Simulation summary

crystal; space group; system; theory; remark; result; measured
Ruddlesden–Popper O₇Sr₃Ti₂; I4/mmm, no. 139; -; DD-PBE0 on r2SCAN+rVV10 geometries; -; theoretical bandgap energy 3.61 eV; band gap 3.2 eV (layered perovskite)
α-cristobalite SiO2(101) with 4.9 single silanols per nm²; -; "reaction O-[C3H9Si]* + MoO2Cl2 → O-MoOCl2(O[C3H9Si])* at a full inhibitor layer of (dimethylamino)trimethylsilane (bound by SiMe3(NMe2) + H* → SiC3H9* + C2H7N; 2.5 per nm²), less one molecule per cell,, 1.63 nm² cell"; r2SCAN+rVV10; -; "shorter of the two reacting Si-O distances at the TS 1.92 Å; longer reacting Si-O distance at the transition state 2.08 Å; TS bond length of the reacting Mo–O pair 2.23 Å"; -
non-crystalline InGaZnO₄; -; "O atom (bonded to 2 In and 1 Ga; 2.67 Å from the defect) at an O vacancy (charge +2; the missing O was bonded to 1 In and 3 Zn; nearest metals Zn at 2.2 Å, In at 2.2 Å, Zn at 2.4 Å, Zn at 2.5 Å and Zn at 3.3 Å)"; LAK on r2SCAN geometries; "such values missed their lab check; a learned potential made the glass"; ¹⁷O quadrupolar coupling constant C_Q 5.22 MHz; -
3C-carborundum; -; Al_C, charge state +1, 2 unpaired electrons; r2SCAN meta-GGA; rough, as its electronic state depends on the k-points; "smallest eigenvalue of the on-site force-constant matrix of Al 14.6 eV/Å²; on-site IFC of Al (intermediate axis) 14.6 eV/Å²; Al self-force constant along the stiffest principal axis 23.6 eV/Å²"; -
polar orthorhombic hafnium(IV) oxide; Pca2₁, no. 29; Ag_Hf; DD-RSH-CAM; "less sure for a partly filled d or f shell; the carriers may be the host's own; a charge may not be stable"; "E(+1/0) - E_VBM 1.34 eV; E_CBM - E(+1/0) 5.76 eV"; -
AlSb (aluminium antimonide); F4̄3m, no. 216; Ta_Al; DD-RSH-CAM; -; "ZPL of the conduction-band-to-defect transition (initial charge state +1) 1.47 eV; d_FC (electron capture, initial charge state +1) 0.09 eV; emission maximum assuming radiative electron capture by a center of charge +1 1.38 eV; emission linewidth at 300 K for electron capture by the +1 charge state 0.16 eV"; -
LuSi; Cmcm; Lu-Si divacancy; r2SCAN meta-GGA; "not checked against measurements; a lower path may exist"; "migration volume along b 5.0 Å3; Vineyard prefactor for migration along b 4.8 THz; absolute value of the imaginary vibrational frequency of the transition state for the hop along b 1.5 THz"; -
the aqueous equilibrium [SiO2(OH)2]²⁻ + C2H5NO2 + H2O ⇌ [Si(C2H4NO2)(OH)5]²⁻; -; ligand, in any protonation state: glycinate; ωB97M-V/SMD//B3LYP-D4 with 12 explicit outer waters; not checked against measurements, and ωB97M-V/SMD's mean absolute error on binding constants is 1.8 log units; "common logarithm of the reaction equilibrium constant at 25 °C -7.6; ΔG°_rxn(25 °C) 43.3 kJ mol⁻¹"; -
MnP-type NiSi(010) / about 5 Å of melt-quenched TaN / MnP-type NiSi(010) junction; -; lowest-E of 3 small models, layers in order from the bottom up, parallel close-packed rows; r2SCAN + Landauer transport; "this method missed its lab check on sharp joins of pure metals; a learned potential made the glass; the film has reacted with the leads"; "resistance–area product (RA) 4.49 fΩ m²; mean electron reflectance 71.8 %; Landauer–Büttiker conductance per unit area 0.1598 ×10¹⁵ S/m²"; -
bare (110) face of tungsten; -; reaction Ru(chd)(CO)3 → Ru(chd)(CO)2* + CO* (Ru(chd)(CO)3 = tricarbonyl(1,3-cyclohexadiene)ruthenium), 1.13 nm² supercell; r2SCAN+rVV10; -; "d_TS(Ru–C) of the bond cleaved in the reaction 2.92 Å; lower bound on the saddle-point imaginary frequency 28 cm⁻¹; ZPE correction to E_TS (reference: separated reactants) -0.10 eV"; -
Si(100)-p(2×2) + 3.4 H/nm², adsorbed on the bare buckled-dimer surface; -; removal of one surface atom as SiH(g), 1.18 nm² surface cell; r2SCAN+rVV10; "not checked against measurements; an upper bound"; energy of removal at the most favourable site found, using surface ligands where any are needed 6.75 eV; -
Al(hfac)(CH3)2 adsorbed on Rh(111); -; hfac: hexafluoroacetylacetonate; rev-vdW-DF2; "this method missed its lab check on binding energies; a bond is so stretched that an adsorbate may be little more than its pieces; some starts fell apart, so it may be short-lived"; "Gibbs free energy change on adsorption (harmonic) at 200 °C and 10 Pa -1.03 eV; Gibbs free energy change on adsorption (harmonic) at 300 °C and 10 Pa -0.68 eV; Gibbs free energy change on adsorption (harmonic) at 400 °C and 10 Pa -0.35 eV"; -
CsCl-type ruthenium monosilicide; Pm3̄m, no. 221; -; HSE06 hybrid DFT; not checked against measurements; "combined area of the spin-up and spin-down Fermi surfaces 17.8 Å⁻²; v_F (Fermi-surface average) 13.1 ×10⁵ m/s; electronic density of states at the Fermi energy, N(E_F) 0.108 states/(eV atom)"; -
Lu-doped wurtzite GaN with Lu on 16.7% of cation sites; -; (0001) film, +1% biaxial strain, one Ga₄₀Lu₈N₄₈ SQS; r2SCAN+rVV10; -; "mass density 6.883 g cm⁻³; effective polar phonon frequency perpendicular to c 520 cm⁻¹; effective frequency of polar phonons polarised along c 471 cm⁻¹"; -
Al-for-Ni substitution at the (011) twin boundary of MnP-structure NiSi; -; 1.51 at/nm² of solute; r2SCAN meta-GGA; -; "smallest distance between an aluminum atom and any silicon atom 2.49 Å; smallest distance between an aluminum atom and any nickel atom 2.51 Å; QTAIM (Bader) atomic charge of the Al solute 2.08 e; extra boundary-normal displacement of the grains compared with the clean boundary (positive = expansion) 0.11 Å"; -
β-Si₃N₄(0001) with OH and NH coverages of 6.0 and 6.0 nm⁻²; -; etch step (*N)2(*NH)Si(OH) + HCl(g) → (*N)(*NH)SiCl(OH) + *NH (HCl breaking the Si-N back bond (to *N)), 1.50 nm² surface cell; HSE06-D3(BJ)//r2SCAN+rVV10; "r2SCAN+rVV10 missed its lab check on barriers; the surface is metastable, as it has a lower form"; "E(TS) − E(adsorbed reactants) 2.98 eV; E(TS) − E(separated reactants) 2.63 eV; reverse barrier from an intermediate 2.48 eV"; -
Ag adatom on free-standing single-layer hexagonal BN with a four-atom vacancy (one N plus its three nearest neighbours) and 6 O-substituted rim atoms; -; -; r2SCAN+rVV10; this method missed its lab check; "binding energy at the most stable site, relative to the free atom (positive = bound) 0.45 eV; penetration transition-state energy vs. free atom 0.36 eV; ΔE at the most stable site vs. bulk Ag 2.72 eV; E_f of the penetration transition state (μ_Ag = bulk Ag) 3.53 eV; energy at the most stable site relative to an adatom on the pristine sheet -0.15 eV; transition-state energy of through-layer migration, adatom on the pristine layer as reference 0.66 eV"; -
gas-phase dissociative ionization e⁻ + TaEtCl2 → TaCl2 + C2H5⁺ + 2 e⁻; -; -; PBE0-D3(BJ)//ωB97X-D3(BJ); "not checked against measurements; a ground state's spin is unsure"; thermodynamic threshold (T = 0 K) 10.98 eV; -
cyclo[C(CHCH₂)CHCHCHCH](ads) + O(ads) → cyclo[C(CHCH)CHCHCHCH](ads) + OH(ads) on Ru(0001); -; -; harmonic transition-state theory on r2SCAN+rVV10//rev-vdW-DF2; the same calculation in rev-vdW-DF2 missed its lab check on barriers; "lg(k_f/s⁻¹) at 200 °C, site-normalised, unit coverages -4.2; lg(k_f/s⁻¹) at 300 °C, site-normalised, unit coverages -1.1; lg(k_f/s⁻¹) at 400 °C, site-normalised, unit coverages 1.0; log10 of the reverse rate coefficient in s⁻¹ per surface site at 300 °C, for unit coverages of the reacting species 3.3"; -
C2H2 adsorbed on Ni-terminated δ-Ni2Si(100) (axes b < a < c); -; -; optB88-vdW//rev-vdW-DF2; the same calculation in rev-vdW-DF2 missed its lab check; "adsorption energy E_ads (negative = bound) -1.97 eV; ΔE_form (ref. CH₄(g) and H₂(g)) 2.46 eV"; -
orthorhombic (Pca2_1) ZrO₂(001) ferroelectric capacitor with Pt(111) electrodes at zero bias; -; 8-cation-layer monodomain film, abrupt interfaces, face-centered cubic platinum strained to match, cubic fluorite as the polarization reference; r2SCAN+rVV10; "the same calculation in HSE06 missed its lab check; the electrode is strained by up to 5.3%; an electrode reconstructed"; "electron injection barrier at the electrode from which the polarization points away 2.62 eV; electron barrier height for polarization directed toward the interface 2.72 eV; hole barrier height for polarization directed away from the interface 1.76 eV; p-type SBH (polarization into the interface) 1.67 eV"; -
wurtzite ZnO; P63mc; Si on Zn's site, charge +2, no free-carrier scattering, 1e20 defects/cm³; r2SCAN + T-matrix and Boltzmann transport; "this method missed its lab check on dopants that give free carriers; the defect's scattering is probably a little low; the longest shear waves are probably too slow"; "average rate of phonon scattering by defects at 0.5 THz 0.025 ns⁻¹; average rate of phonon scattering by defects at 1 THz 0.39 ns⁻¹"; -
SbH₃ adsorption complex on clean Cu(111); -; coverage 1.14 per nm², reacted: split into SbH2 (on Cu) and H (on Cu), 1 Sb-H bond opened; rev-vdW-DF2; "the same calculation in r2SCAN+rVV10 missed its lab check; other products may be lower"; reactive adsorption energy E_ads vs. gas-phase adsorbate (more negative = stronger binding) -1.64 eV; -
amorphous oxide with a metal composition of In:Ga:Zn = 4:1:1; -; "In atom (bonded to 5 O; to 6 O without the defect; 2.83 Å from the defect) at an O vacancy (charge 0; the missing O was bonded to 3 In and 1 Ga; nearest metals Ga at 1.5 Å, In at 1.8 Å, In at 2.3 Å, In at 2.8 Å and In at 3.8 Å)"; LAK on r2SCAN geometries; "such values missed their lab check, which had only other elements; a learned potential made the glass"; ¹¹⁵In C_Q 152 MHz; -